Calculated properties

Co8Pt [I4/mmm] was studied in MEAM (force field), where its mean atomic volume equals 11.7 Å^3/atom. trigonal Cd3ZnS2Te2 [P3m1] was studied in r2SCAN meta-GGA, where its reciprocal of the direction-averaged inverse hole effective mass equals 0.317 m₀, its VRH shear modulus G equals 17.23 GPa, its polycrystalline Young's modulus (Hill) equals 46.49 GPa, its single-crystal elastic constant C11 equals 76.10 GPa and its single-crystal elastic constant C12 equals 40.23 GPa. orthorhombic ScBiO4 [Cmmm] (at 6 GPa) was studied in DSH, where its computed band-gap energy equals 3.09 eV. trigonal Co2Al2Si [P-3m1] was studied in MACE-MPA-0 (machine-learned potential), where its bulk modulus K equals 183 GPa. Within vdW-DF2, tetragonal YAu4Ag2 [I4/mmm] (+2% (001) biaxial strain, out-of-plane dimension fixed) is found to have a density of states N(E) averaged over approximately E_F ± 0.2 eV of 0.489 states/eV per atom. Within HSE03, orthorhombic MnFe8Ni3 [Pmmm] (at 7.5 GPa) is found to have a net magnetic moment μ of 2.52 Bohr magnetons per atom. orthorhombic Ti3Co2PdSi3 [Amm2] was studied in MACE-MPA-0 (machine-learned potential), where its lowest zone-center optical phonon frequency (negative if imaginary) equals 124.0 cm-1. Ta3Ge [I-4] (+3% biaxial strain in the (001) plane, other dimensions held) was studied in r2SCAN meta-GGA, where its density of states N(E) averaged over approximately E_F ± 0.4 eV equals 0.609 states/eV per atom, its E_strained − E_unstrained equals 43.81 meV/atom and its mean in-plane normal stress in the tension-positive convention equals 12.79 GPa. triclinic TeCl [P-1] was studied in rev-vdW-DF2 (remark: doubtful: it relaxed to a cell whose proportions differ from the given one's by over 8%), where its reciprocal of the direction-averaged inverse hole effective mass equals 1.622 m₀. orthorhombic PVO4 [Cmcm] (↑↓↑↓ spin order) was studied in SCAN, where its net magnetic moment μ equals 0.00 Bohr magnetons per atom. tetragonal W5Ge3 [I4/mcm] (-2% (001) biaxial strain) was studied in MACE-MPA-0 (machine-learned potential), where its mean atomic volume equals 14.7 Å^3/atom. trigonal CaLa2Se3 [P-3m1] was studied in SevenNet-0 (machine-learned potential), where its mean atomic volume equals 27.8 Å^3/atom. Within LAK, Ta5AgIn4 [P4/mmm] is found to have a density of states N(E) averaged over approximately E_F ± 0.2 eV of 0.513 states/eV per atom. orthorhombic TiGa2 [Cmmm] (uniaxially strained by +2.4% along [010]) was studied in WC, where its density of states N(E) averaged over approximately E_F ± 0.2 eV equals 0.447 states/eV per atom. monoclinic Bi3GaS3Te3 [Pm] (+2.4% (001) biaxial strain) was studied in r2SCAN+rVV10, where its lowest photon energy hν with α ≥ 10 μm⁻¹ equals 1.758 eV, its reflectance at 589 nm equals 47.61 %, its RI at 589 nm equals 5.043, its optical constant k at λ = 589 nm equals 1.409, its RI at 193 nm equals 0.995 and its optical constant k at λ = 193 nm equals 1.525. Within HSE06 hybrid DFT, BaMn2Sn2 [I4/mmm] (remark: doubtful: it includes the strain energy of another functional's geometry) is found to have a formation energy from the elements of -0.37 eV atom⁻¹.